AlMe3 adsorbed on Si(110) with one H on each top Si atom, adsorbed without dissociation, 0.80/nm² by HSE06-D3//r2SCAN+rVV10 (remark: not checked against measurements) -> adsorption energy relative to ½ Al2Me6 -0.03 eV
AlMe2Cl adsorbed on fluorinated hexagonal La2O3(0001), with 15.0 F per nm², coverage 0.83 per nm², intact by RPBE-D3//r2SCAN+rVV10 (remark: not checked against measurements; one of several forms of this termination; the surface is metastable, as it has a lower form) -> adsorption energy referenced to ½ [Me2AlCl]2 -0.72 eV
one molecule of H₂S on freestanding holey graphene with one carbon hexagon removed and the 6 C atoms bordering the hole exchanged for O by RPBE-D3(0) on r2SCAN+rVV10 geometries (remark: r2SCAN+rVV10 missed its lab check on the few such cases measured) -> energy of physisorption (negative if energetically favourable) -0.240 eV
clean AlN(10-10), reaction GaCH3(g) → GaCH3* (adsorption of a growth species), 1.23 nm² cell by HSE06-D3(BJ)//r2SCAN+rVV10 (remark: not checked against measurements) -> reaction energy for adsorption (negative if exothermic) -2.54 eV
AlMe2Cl adsorbed on α-cristobalite SiO2(101) with 4.9 Si-H per nm², adsorbed without dissociation, 0.61/nm² by rev-vdW-DF2//r2SCAN+rVV10 (remark: not checked against measurements) -> adsorption energy referenced to ½ [Me2AlCl]2 0.07 eV
AlMe3 adsorbed on amorphous Al2O3 with 7.2 OH per nm², adsorbed without dissociation, 0.90/nm² by HSE06-D3//r2SCAN+rVV10 (remark: not checked against measurements; one small patch, and a learned potential made the glass; the surface is metastable, as it has a lower form; at best metastable, as a reacted form is lower in r2SCAN+rVV10; a bond of the surface opens) -> adsorption energy relative to ½ Al2Me6 -1.41 eV
AlMe2Cl on the 2×1-reconstructed Ge(100) surface, H-terminated with one H on each dimer atom, adsorbed without dissociation, 0.78/nm² by ωB97M-V//r2SCAN+rVV10 (remark: not checked against measurements) -> adsorption energy referenced to ½ [Me2AlCl]2 -0.04 eV
AlMe2Cl on clean Ag(111), adsorbed without dissociation, 0.87/nm² by r2SCAN+rVV10 (remark: this method missed its lab check) -> adsorption energy referenced to ½ [Me2AlCl]2 -0.33 eV
AlCl₃/InP(100)-(2×2), P dimers with one H apiece, adsorbed without dissociation, 0.72/nm² by r2SCAN+rVV10 (remark: not checked against measurements) -> adsorption energy using one-half the total energy of free Al₂Cl₆ as the zero -1.11 eV
AlMe3 adsorbed on hydroxylated monoclinic HfO2(001), with 7.6 bridging OH per nm², adsorbed without dissociation, 0.95/nm² by r2SCAN+rVV10 (remark: not checked against measurements) -> adsorption energy relative to ½ Al2Me6 -1.25 eV
adatom of sulfur on the (111)-oriented copper surface, 2.0 S atoms per nm², energetically preferred site by r2SCAN+rVV10 on rescaled rev-vdW-DF2 geometries (remark: the same calculation in rev-vdW-DF2 missed its lab check on pure metals) -> binding energy of S on the surface with respect to gaseous H₂S − H₂ (negative when exothermic) -1.41 eV
AlMe3 adsorbed on β-Si3N4(0001) with 6.0 Si-H and 6.0 NH per nm², adsorbed without dissociation, 0.67/nm² by RPBE-D3//r2SCAN+rVV10 (remark: not checked against measurements) -> adsorption energy relative to ½ Al2Me6 -0.49 eV
trimethylaluminium on clean Ru(0001), adsorbed without dissociation, 0.99/nm² by r2SCAN+rVV10 (remark: this method missed its lab check; at best metastable, as a reacted form is lower in r2SCAN+rVV10) -> adsorption energy relative to ½ Al2Me6 -1.73 eV
AlMe3 adsorbed on GaAs(110), with one OH on each top Ga and one H on each top As, adsorbed without dissociation, 0.74/nm² by ωB97M-V//r2SCAN+rVV10 (remark: not checked against measurements; the surface is metastable, as it has a lower form; at best metastable, as a reacted form is lower in r2SCAN+rVV10) -> adsorption energy relative to ½ Al2Me6 -1.08 eV
Cl_ad on Al₃Ta(110) (Al termination), 1.4 Cl atoms per nm², energetically preferred site by rev-vdW-DF2 (remark: this method missed its lab check on pure metals) -> adsorption energy (Cl taken from gaseous HCl minus ½ H2, negative if exothermic) -1.60 eV
atomic P on the Si-terminated MnP-type RhSi(011) surface, axes b < a < c, 1.3 P atoms/nm², most stable site by r2SCAN+rVV10 on rescaled rev-vdW-DF2 geometries (remark: the same calculation in rev-vdW-DF2 missed its lab check on pure metals) -> adsorption energy of P relative to gas-phase PH₃ − 3/2 H₂ (negative = exothermic) -0.95 eV
adatom of silicon on the (100)-oriented palladium surface, 1.6 Si atoms per nm², energetically preferred site by rev-vdW-DF2 (remark: this method missed its lab check on pure metals) -> adsorption energy (Si taken from solid Si, negative if exothermic) -2.28 eV
atomic Cl on the Si-terminated tetragonal WSi2(112) surface, 1.2 Cl atoms per nm², energetically preferred site by r2SCAN+rVV10 on rescaled rev-vdW-DF2 geometries (remark: the same calculation in rev-vdW-DF2 missed its lab check on pure metals) -> adsorption energy (Cl taken from gaseous HCl minus ½ H2, negative if exothermic) -1.70 eV
AlCl3 adsorbed on bare anatase TiO2(101), coverage 0.86 per nm², intact by r2SCAN+rVV10 (remark: not checked against measurements) -> adsorption energy using one-half the total energy of free Al₂Cl₆ as the zero -2.00 eV
AlCl₃ on clean Re(0001), adsorbed without dissociation, 0.95/nm² by rev-vdW-DF2 (remark: the same calculation in r2SCAN+rVV10 missed its lab check) -> adsorption energy using one-half the total energy of free Al₂Cl₆ as the zero -1.66 eV
adatom of fluorine on the (111)-oriented aluminum surface, 2.0 F atoms per nm², energetically preferred site by RPBE on rescaled rev-vdW-DF2 geometries (remark: the same calculation in rev-vdW-DF2 missed its lab check on pure metals; has an imaginary mode, so a lower structure may lie near) -> adsorption energy (F taken from gaseous HF minus ½ H2, negative if exothermic) -1.24 eV
H-covered GaN(0001)-2×2 with N adatoms, reaction InCH3(g) → InCH3* (adsorption of a growth species), 1.05 nm² cell by r2SCAN+rVV10 (remark: not checked against measurements; a bond of the slab itself opens) -> reaction energy for adsorption (negative if exothermic) -2.02 eV
He/h-BN (one atom on a free-standing monolayer with a single B vacancy) by rev-vdW-DF2 on r2SCAN+rVV10 geometries (remark: r2SCAN+rVV10 missed its lab check on the few such cases measured) -> energy of physisorption (negative if energetically favourable) -0.022 eV
B adsorbed on Co/Si-terminated CoSi(100), 1.3 B atoms per nm², energetically preferred site by BEEF-vdW on rescaled rev-vdW-DF2 geometries (remark: the same calculation in rev-vdW-DF2 missed its lab check on pure metals; the clean slab may be magnetic; run without spin, though it may be magnetic) -> adsorption energy of B relative to gas-phase BH₃ − 3/2 H₂ (negative = exothermic) 0.26 eV
(2 × 2) reconstruction of H-covered GaP(001), reaction InCH3(g) → InCH3* (adsorption of a growth species), one H on each dimer, 1.18 nm² cell by rev-vdW-DF2//r2SCAN+rVV10 (remark: not checked against measurements) -> adsorption energy (negative if bound) -0.72 eV
atomic H on the stepped Mo(321) surface, 1.8 H atoms/nm², most stable site by RPBE on rescaled rev-vdW-DF2 geometries (remark: the same calculation in rev-vdW-DF2 missed its lab check on pure metals) -> Ead of H with μ_H = ½ E(H₂) (gas-phase molecule, Ead < 0 exothermic) -0.66 eV
H-passivated InN(0001) (2×2) surface with N adatoms, reaction GaCH3(g) → GaCH3* (adsorption of a growth species), 1.30 nm² surface cell by RPBE//r2SCAN+rVV10 (remark: not checked against measurements; a bond of the slab itself opens) -> reaction energy for adsorption (negative if exothermic) -1.75 eV
one Ne atom + pristine 1L-MoS₂ (1H phase, no substrate) by rev-vdW-DF2 on r2SCAN+rVV10 geometries (remark: r2SCAN+rVV10 missed its lab check on the few such cases measured) -> energy of physisorption (negative if energetically favourable) -0.037 eV, E_ads at the in-pore minimum (free-gas reference, negative if exothermic) 8.05 eV
AlMe2Cl adsorbed on hydroxylated tetragonal SrTiO3(001), SrO-ended, with 3.3 OH that bridge two Sr and 3.3 lattice OH per nm², coverage 0.83 per nm², intact by r2SCAN+rVV10 (remark: not checked against measurements; partly dissociated, with a bond stretched by over 18%; the real surface's reconstruction is left out; the surface is metastable, as it has a lower form) -> adsorption energy referenced to ½ [Me2AlCl]2 -2.49 eV
atomic H on the Rh(111) surface, 1.8 H atoms/nm², most stable site by rev-vdW-DF2 (remark: this method missed its lab check on pure metals) -> Ead of H with μ_H = ½ E(H₂) (gas-phase molecule, Ead < 0 exothermic) -0.53 eV
complex of one CH₄ molecule with a free-standing hexagonal BN monolayer whose pore (one missing six-atom ring) is lined by 6 H atoms, one per rim atom by rev-vdW-DF2 on r2SCAN+rVV10 geometries (remark: r2SCAN+rVV10 missed its lab check on the few such cases measured) -> adsorption energy (in its physisorption well on the way out, negative if bound) -0.124 eV, adsorption energy (in its physisorption well on the way in, negative if bound) -0.121 eV
adatom of phosphorus on the (111)-oriented iridium surface, 1.7 P atoms per nm², energetically preferred site by r2SCAN+rVV10 on rescaled rev-vdW-DF2 geometries (remark: the same calculation in rev-vdW-DF2 missed its lab check on pure metals) -> adsorption energy of P relative to gas-phase PH₃ − 3/2 H₂ (negative = exothermic) -2.41 eV